First-principles data

crystal, space group, system, theory, remark, isotropic hyperfine parameter a(⁶⁹Ga) [MHz], dipolar hyperfine coupling T(⁶⁹Ga) (A∥ = A_iso + 2T) [MHz]
GaInO₄Zn, "P2/m, no. 10", "defect pair of Li at the Zn position and a Ga antisite on the Zn site, Ga and Zn ordered in rows, charge +1, spin 1/2, about C1 symmetry, nucleus: Ga with 5 O at 1.87 to 2.15 Å, part of the defect, 4.14 Å from the atom with the most spin", PBEsol on HSE06 geometries, the isotropic part lacks core polarization, -3.04, 0.20